DFT results

Compound & Symmetry & System & Method & Remark & Result \\
\hline
huanzalaite (magnesium tungsten oxide) & - & (001) facet, slab thickness = 5.0 Å & PBE & - & mean nearest-neighbour distance 1.818 Å; geometric slab thickness excluding atomic radii 4.242 Å; minimum interatomic distance 1.787 Å \\
PdNiGeSi & P21 & (001) surface, 16.7 Å film & r2SCAN & - & mean nearest-neighbour distance 2.359 Å; geometric slab thickness excluding atomic radii 15.70 Å; minimum interatomic distance 2.255 Å \\
L12 Fe3Ga(111) surface & - & slab thickness = 6.2 Å & PBEsol & - & mean nearest-neighbour distance 2.504 Å; geometric slab thickness excluding atomic radii 4.607 Å; minimum interatomic distance 2.486 Å \\
white tin (tin) & - & (110) facet, slab thickness = 16.5 Å & PBEsol & - & mean nearest-neighbour distance 2.991 Å; geometric slab thickness excluding atomic radii 14.43 Å; minimum interatomic distance 2.964 Å \\
YSc2In3N6(100) surface & C2/m, #12 & slab thickness = 20.9 Å & r2SCAN & - & mean nearest-neighbour distance 2.279 Å; geometric slab thickness excluding atomic radii 18.77 Å; minimum interatomic distance 2.202 Å \\
MoIr3(111) surface & Pm-3m, #221 & slab thickness = 4.4 Å & PBEsol & - & mean nearest-neighbour distance 2.570 Å; geometric slab thickness excluding atomic radii 2.082 Å; minimum interatomic distance 2.570 Å \\
RuIrSi2(110) surface & P4/mmm, #123 & slab thickness = 14.8 Å & r2SCAN & - & mean nearest-neighbour distance 2.463 Å; geometric slab thickness excluding atomic radii 12.83 Å; minimum interatomic distance 2.354 Å \\
silicon dioxide(010) surface & Pna21, #33 & slab thickness = 10.6 Å & PBEsol & - & mean nearest-neighbour distance 1.596 Å; geometric slab thickness excluding atomic radii 9.472 Å; minimum interatomic distance 1.520 Å \\
MnP-type chromium monophosphide(010) surface & Pnma, #62 & slab thickness = 6.0 Å & PBEsol & doubtful & mean nearest-neighbour distance 2.220 Å; geometric slab thickness excluding atomic radii 4.495 Å; minimum interatomic distance 2.173 Å \\
BaScO2I(100) surface & Cmcm, #63 & slab thickness = 6.0 Å & PBEsol & - & mean nearest-neighbour distance 2.346 Å; geometric slab thickness excluding atomic radii 6.494 Å; minimum interatomic distance 1.871 Å \\
SnGeTe4 & - & nanosheet & PBEsol & - & mean nearest-neighbour distance 2.829 Å; thickness t measured between outermost atomic centres 3.566 Å; lattice constant a 3.895 Å; unit cell dimension b 6.829 Å; mean separation ⟨d⟩ between tellurium and its 3 closest neighbors 2.863 Å \\
Pt2Ge3 & Pnma & (001) surface, 9.3 Å film & PBEsol & - & mean nearest-neighbour distance 2.455 Å; geometric slab thickness excluding atomic radii 8.209 Å; minimum interatomic distance 2.415 Å \\
CoPd(10-10) surface & P-3m1, #164 & slab thickness = 9.1 Å & LDA & - & mean nearest-neighbour distance 2.436 Å; geometric slab thickness excluding atomic radii 7.652 Å; minimum interatomic distance 2.341 Å \\
monoclinic gallium sesquisulfide(010) surface & - & slab thickness = 9.5 Å & LDA & - & mean nearest-neighbour distance 2.230 Å; geometric slab thickness excluding atomic radii 9.314 Å; minimum interatomic distance 2.160 Å \\
TiWN2 & P-6m2 & (11-20) surface, 4.3 Å film & PBEsol & - & mean nearest-neighbour distance 2.033 Å; geometric slab thickness excluding atomic radii 2.690 Å; minimum interatomic distance 1.991 Å \\
TiNiCuZn(110) surface & P4mm, #99 & slab thickness = 4.3 Å & PBE & - & mean nearest-neighbour distance 2.455 Å; geometric slab thickness excluding atomic radii 2.634 Å; minimum interatomic distance 2.341 Å \\
Pt2S2SeTe & P3m1, #156 & nanosheet, 2-layer stack & PBE+D3(BJ) & - & mean nearest-neighbour distance 2.496 Å; thickness t measured between outermost atomic centres 17.25 Å; mean interlayer distance 9.637 Å \\
2H-aluminium phosphide(10-10) surface & - & slab thickness = 10.0 Å & r2SCAN & - & mean nearest-neighbour distance 2.318 Å; geometric slab thickness excluding atomic radii 8.177 Å; minimum interatomic distance 2.245 Å \\
LiAgTa2Te6(010) surface & C2/m, #12 & slab thickness = 7.3 Å & PBEsol & - & mean nearest-neighbour distance 2.733 Å; geometric slab thickness excluding atomic radii 6.007 Å; minimum interatomic distance 2.622 Å \\
Ti2SiGe & P-6m2 & (010) surface, 3.5 Å film & PBEsol & - & mean nearest-neighbour distance 2.477 Å; geometric slab thickness excluding atomic radii 2.021 Å; minimum interatomic distance 2.466 Å \\
PrHg2(11-20) surface & P6/mmm, #191 & slab thickness = 5.1 Å & PBE & not the ground state & mean nearest-neighbour distance 3.270 Å; geometric slab thickness excluding atomic radii 3.128 Å; minimum interatomic distance 3.252 Å \\
Ni & Fm-3m & (001) surface, 13.9 Å film & PBEsol & - & mean nearest-neighbour distance 2.426 Å; geometric slab thickness excluding atomic radii 12.02 Å; minimum interatomic distance 2.405 Å \\
ZrPtSi2 & Pmc21 & (010) surface, 6.9 Å film & PBEsol & - & mean nearest-neighbour distance 2.506 Å; geometric slab thickness excluding atomic radii 5.886 Å; minimum interatomic distance 2.466 Å \\
Sc2AlN3(100) surface & Cmc21, #36 & slab thickness = 16.0 Å & PBEsol & - & mean nearest-neighbour distance 1.965 Å; geometric slab thickness excluding atomic radii 14.04 Å; minimum interatomic distance 1.884 Å \\
heazlewoodite (trinickel disulfide) & - & (0001) facet, slab thickness = 11.7 Å & PBEsol & - & mean nearest-neighbour distance 2.196 Å; geometric slab thickness excluding atomic radii 10.60 Å; minimum interatomic distance 2.150 Å \\
boron nitride & Fmm2, #42 & nanosheet, 4-layer stack & rev-vdW-DF2 & - & mean nearest-neighbour distance 1.449 Å; thickness t measured between outermost atomic centres 9.914 Å; mean interlayer distance 3.304 Å \\
Sb2AsPO8 & - & nanosheet & r2SCAN & - & mean nearest-neighbour distance 1.676 Å; thickness t measured between outermost atomic centres 3.221 Å; lattice constant a 4.847 Å; unit cell dimension b 6.844 Å; mean separation ⟨d⟩ between arsenic and its 4 closest neighbors 1.694 Å; mean separation ⟨d⟩ between phosphorus and its 4 closest neighbors 1.541 Å \\
CuGaSeTe & Cc & (010) surface, 8.3 Å film & PBE & - & mean nearest-neighbour distance 2.451 Å; geometric slab thickness excluding atomic radii 6.864 Å; minimum interatomic distance 2.356 Å \\
NaIn2Ga3O6 & - & nanosheet & PBE & - & mean nearest-neighbour distance 1.969 Å; thickness t measured between outermost atomic centres 3.729 Å; lattice constant a 5.609 Å; mean separation ⟨d⟩ between indium and its 3 closest neighbors 2.249 Å; mean separation ⟨d⟩ between sodium and its 3 closest neighbors 2.267 Å \\
SrZnNF(100) surface & P4/nmm, #129 & slab thickness = 5.5 Å & PBEsol & - & mean nearest-neighbour distance 2.149 Å; geometric slab thickness excluding atomic radii 4.175 Å; minimum interatomic distance 1.871 Å \\
bismuth antimonide & - & film with its surfaces parallel to the (11-20) planes, ~9 Å thick, outermost Sb replaced by Sn & PBE & - & mean nearest-neighbour distance 3.036 Å; thickness t measured between outermost atomic centres 7.472 Å; separation between a replacement atom and the closest atom in the rest of the thin film 3.038 Å \\
GeSiN2O & P21 & (001) surface, 19.2 Å film & PBEsol & - & mean nearest-neighbour distance 1.699 Å; geometric slab thickness excluding atomic radii 17.57 Å; minimum interatomic distance 1.633 Å \\